Computed values

When the reaction O-H* + TiCp(NMe2)3 → O-Ti(C5H5)(NMe2)2* + HNMe2 (first ligand exchange) on SiO₂(101) (α-cristobalite, 4.9 single silanols/nm²) (1.63 nm² cell) is calculated with HSE06-D3(BJ)//r²SCAN+rVV10 (remark: r2SCAN+rVV10 missed its lab check on barriers; a barrierless path may exist; a higher saddle may lie on the way; includes a rearrangement after desorption; the saddle covers only a later part of the step), the overall barrier (largest rise from any state to a later one, desorption included) is 0.27 eV. When the reaction OH* + aniline → NHPh* + H2O (surface group's replacement) on hydroxylated bixbyite Y2O3(111), with 3.1 bridging OH per nm² (1.94 nm² cell) is calculated with HSE06-D3(BJ)//r²SCAN+rVV10 (remark: not checked against measurements; a higher saddle may lie on the way; the path ends above the lowest product, and the step's own rise may be far lower; the product isn't quite the equation's), the overall barrier (largest rise from any state to a later one, desorption included) is 2.11 eV. We ran HSE06-D3(BJ)//r²SCAN+rVV10 on the ligand transfer F* + AlCl(CH3)2 → Cl* + AlF(CH3)2, which hands Cl to a top In atom (originally bonded to 6 F; already with 1 Cl in place of as many F) on (011̄2) facet of InF₃ (1.17 nm² cell) (remark: r2SCAN+rVV10 missed its lab check on barriers; a barrierless path may exist; a higher saddle may lie on the way; a lower path may exist; a more strongly bound state lies off this path; other bonds change too; the barrier may be largely the molecule's release from another site) and found that its overall barrier (largest rise from any state to a later one, desorption included) is 2.26 eV. We ran RPBE on rescaled rev-vdW-DF2 geometries on inward transport of atomic nitrogen at the NiSi₂ (111) facet terminated by silicon (the most weakly bound atom of an adsorbed layer of 5.9 N atoms/nm² (3 per cell), with the others left on the surface, from its most stable site up to 2.58 Å deep to that 2.58 to 5.16 Å deep) (remark: not checked against measurements; the layer reconstructs the surface, and other reconstructions may be lower; a whole plane shifted sideways, so it may depend on the slab's size) and found that its overall barrier (without zero-point energy) is 1.57 eV. We ran HSE06-D3(BJ)//r²SCAN+rVV10 on the etch step *OH + *OH → *O + H2O(g) (H2O forming from OH and a neighbouring OH; once the site has reacted with 2 HBr) on bare anatase TiO2(101) (1.16 nm² cell) (remark: not checked against measurements; a higher saddle may lie on the way; includes a rearrangement after desorption; the initial surface may have a lower form) and found that its overall barrier (largest rise from any state to a later one, desorption included) is 1.23 eV. When inward diffusion of N at the Si-terminated ZrSi2(021) surface (axes c < a < b, the most weakly bound atom of an adsorbed layer of 4.9 N atoms/nm² (3 per cell), with the others left on the surface, from its most stable site up to 2.58 Å deep to that 2.58 to 5.16 Å deep) is calculated with r²SCAN+rVV10 on rescaled rev-vdW-DF2 geometries (remark: not checked against measurements; a lower route may have been missed), the overall barrier (without zero-point energy) is 2.50 eV. When the etch step *Ni + *Br → NiBr(g) (the Ni is an adatom, and takes Br from the terrace) on NiAl(110) with 1.1 Br per nm² on its terrace (0.92 nm² cell) is calculated with r²SCAN+rVV10 (remark: not checked against measurements; another form of the site takes a further ligand with no barrier; the open-shell product is less sure), the overall barrier (largest rise from any state to a later one, desorption included) is 3.54 eV. We ran RPBE//r²SCAN+rVV10 on the reaction O-H* + Sn(NMe2)4 → O-Sn(NMe2)3* + HNMe2 (first ligand exchange) on hydroxylated monoclinic ZrO₂(1̄11), with 4.5 bridging OH per nm² (1.33 nm² cell) (remark: r2SCAN+rVV10 missed its lab check on barriers; the path ends above the lowest product, and the step's own rise may be far lower) and found that its overall barrier (largest rise from any state to a later one, desorption included) is 1.24 eV. When inward hopping of H atoms at the TiSi(210) surface with Si/Ti termination (axes b < c < a, 1.0 H atoms/nm², from its most stable site on the surface to that up to 2.15 Å deep) is calculated with r²SCAN+rVV10 on rescaled rev-vdW-DF2 geometries (remark: not checked against measurements), the overall barrier (without zero-point energy) is 0.54 eV. We ran ωB97M-V//r²SCAN+rVV10 on the ligand transfer F* + SnCl4 → Cl* + SnFCl3, which hands Cl to a top Al atom (originally bonded to 3 O and 3 F) on fluorinated α-Al₂O₃ (0001) surface with an F coverage of 15.3 nm⁻² (1.37 nm² cell) (remark: r2SCAN+rVV10 missed its lab check on barriers; a lower path may exist; a surface atom is also pulled from its site; the product has a lower form) and found that its overall barrier (largest rise from any state to a later one, desorption included) is 3.49 eV. When the reaction N-Ta(NtBu)(NEt2)2* + H → N-Ta(NtBu)(NEt2)(NEtCHMe)* + H2 (hydrogen abstraction by a radical; following N-H* + Ta(NtBu)(NEt2)3 → N-Ta(NtBu)(NEt2)2* + HNEt2; the grafted Ta is bonded to one N of the surface) on θ-TaN(0001) capped by a complete NH layer in place of the next N plane (0.89 nm² cell) is calculated with rev-vdW-DF2//r²SCAN+rVV10 (remark: not checked against measurements; its electronic state is in doubt; no saddle was found; the path ends above the lowest product, and the step's own rise may be far lower), the overall barrier (largest rise from any state to a later one, desorption included) is 0.04 eV. We ran BEEF-vdW on rescaled rev-vdW-DF2 geometries on outward N diffusion at stepped Mo(321) (the most weakly bound atom of an adsorbed layer of 10.8 N atoms/nm² (6 per cell), with the others left on the surface, from its most stable site 2.15 to 4.3 Å deep to that up to 2.15 Å deep) (remark: not checked against measurements; a whole plane shifted sideways, so it may depend on the slab's size) and found that its overall barrier (without zero-point energy) is 1.23 eV. We ran RPBE on rescaled rev-vdW-DF2 geometries on O diffusion toward the surface at the Si-terminated (021) face of C49-phase TiSi₂ (axes a < c < b, 1.2 O atoms/nm², from its most stable site 2.37 to 4.73 Å deep to that up to 2.37 Å deep) (remark: not checked against measurements; the real surface would probably be partly covered by its own adatoms) and found that its overall barrier (without zero-point energy) is 0.39 eV. We ran rev-vdW-DF2//r²SCAN+rVV10 on the reaction O-H* + Ta(NtBu)(NEt2)3 → O-Ta(NtBu)(NEt2)2* + HNEt2 (first ligand exchange) on amorphous HfO2 with 6.7 OH per nm² (1.19 nm² cell) (remark: r2SCAN+rVV10 missed its lab check on barriers; a barrierless path may exist; one patch of a glass that a learned potential made; other bonds change too) and found that its overall barrier (largest rise from any state to a later one, desorption included) is 0.53 eV. We ran ωB97M-V//r²SCAN+rVV10 on the ligand transfer F* + TiCl4 → Cl* + TiFCl3, which hands Cl to a top Ca atom (originally bonded to 7 F) on (111) facet of CaF₂ (1.52 nm² cell) (remark: r2SCAN+rVV10 missed its lab check on barriers; a higher saddle may lie on the way; a more strongly bound state lies off this path) and found that its overall barrier (largest rise from any state to a later one, desorption included) is 1.06 eV. When the etch step *Ta + *OH + HCl(g) + H2O(g) → *Ta-Cl + H2O(g) + H2O(g) (HCl turning OH into H2O, with H2O as the proton's relay) on OH-functionalized amorphous Ta₂O₅ at 4.7 OH/nm² (at a site with one Ta that starts bonded to O at 1.90, O at 1.90, O at 1.90, O at 2.04, O at 2.09 and O at 2.10 Å, 1.27 nm² cell) is calculated with rev-vdW-DF2//r²SCAN+rVV10 (remark: not checked against measurements; a better way to the gas may need less; a higher saddle may lie on the way; one patch of a glass that a learned potential made; the saddle covers only a later part of the step; the surface is metastable, as it has a lower form), the overall barrier (largest rise from any state to a later one, desorption included) is 1.83 eV. When the ligand transfer F* + SiCl4 → Cl* + SiFCl3, which hands Cl to a top Al atom (originally bonded to 5 F; already with 1 Cl in place of as many F) on α-AlF₃(011̄2) at its fivefold-coordinated site (1.92 nm² cell) is calculated with ωB97M-V//r²SCAN+rVV10 (remark: r2SCAN+rVV10 missed its lab check on barriers; a more strongly bound state lies off this path; other bonds change too; the barrier may be largely the molecule's release from another site; the ligand ends on another atom), the overall barrier (largest rise from any state to a later one, desorption included) is 0.47 eV. We ran rev-vdW-DF2 on inward hopping of O atoms at the CoSi(100) surface with Co/Si termination (the most weakly bound atom of an adsorbed layer of 5.1 O atoms/nm² (4 per cell), with the others left on the surface, from its most stable site on the surface to that up to 2.15 Å deep) (remark: not checked against measurements; the saddle leads to a state with another adatom moved) and found that its overall barrier (without zero-point energy) is 1.68 eV. When the reaction Hf-N-H* + Si2Cl6 → Hf-N-Si(SiCl3)Cl2* + HCl (next cycle's ligand exchange; following N-H* + HfCl4 → N-HfCl3* + HCl and then N-HfCl3* + NH3 → N-HfCl2(NH2)* + HCl and then N-HfCl2(NH2)* + NH3 → N-HfCl(NH2)2* + HCl and then N-HfCl(NH2)2* + NH3 → N-Hf(NH2)3* + HCl; the grafted Hf is bonded to one N and two NH2 of the surface; SiCl3 = trichlorosilyl) on β-Si₃N₄(0001) substrate with reactive-site densities of 6.0 NH₂/nm² and 6.0 NH/nm² (1.50 nm² cell) is calculated with r²SCAN+rVV10 (remark: this method missed its lab check on barriers; a higher saddle may lie on the way; a lower path may exist; the path ends above the lowest product, and the step's own rise may be far lower), the overall barrier (largest rise from any state to a later one, desorption included) is 1.22 eV. We ran r²SCAN+rVV10 on the reaction O-H* + InMe2(dmp) → O-InMe2* + NMe2Pr (first ligand exchange; dmp = 3-dimethylaminopropyl) on hydroxylated bixbyite In₂O₃(111), OH_br density = 3.4 nm⁻² (br = bridging) (1.78 nm² cell) (remark: this method missed its lab check on barriers; a higher saddle may lie on the way; the path ends above the lowest product, and the step's own rise may be far lower) and found that its overall barrier (largest rise from any state to a later one, desorption included) is 0.84 eV. We ran ωB97M-V//r²SCAN+rVV10 on the ligand transfer F* + TaCl5 → Cl* + TaFCl4, which hands Cl to a top Zn atom (originally bonded to 4 F and 1 O) on fluorinated wurtzite ZnO(10-10), with 11.9 F per nm² (1.34 nm² cell) (remark: r2SCAN+rVV10 missed its lab check on barriers; a higher saddle may lie on the way; a lower path may exist; a more strongly bound state lies off this path; the surface is metastable, as it has a lower form) and found that its overall barrier (largest rise from any state to a later one, desorption included) is 1.27 eV. When the ligand transfer F* + Al(C2H5)3 → C2H5* + AlF(C2H5)2, which hands C2H5 to a top Al atom (originally bonded to 4 F and 2 O) on amorphous AlOF (1.39 nm² cell) is calculated with RPBE//r²SCAN+rVV10 (remark: r2SCAN+rVV10 missed its lab check on barriers; a higher saddle may lie on the way; a lower path may exist; a more strongly bound state lies off this path; one site of one small amorphous model; the saddle may be that of another motion; the starting site has a lower form), the overall barrier (largest rise from any state to a later one, desorption included) is 1.85 eV. We ran rev-vdW-DF2//r²SCAN+rVV10 on the ligand transfer Cl* + HCOOH → HCOO* + HCl, which hands HCOO to a top Ga atom (originally bonded to 3 N and 2 Cl) on GaN(0001) with Cl:Ga(top) = 3:4 (1.05 nm² cell) (remark: r2SCAN+rVV10 missed its lab check on barriers; a higher saddle may lie on the way; includes a rearrangement after desorption; the polar slab has an unscreened field) and found that its overall barrier (largest rise from any state to a later one, desorption included) is 1.16 eV. We ran r²SCAN+rVV10 on rescaled rev-vdW-DF2 geometries on inward transport of sulfur atoms at the (101̄1)-oriented ruthenium surface (1.5 S atoms/nm², from its most stable site on the surface to that 2.15 to 4.3 Å deep) (remark: not checked against measurements; the saddle leads to a state with a displaced host atom) and found that its overall barrier (without zero-point energy) is 6.29 eV.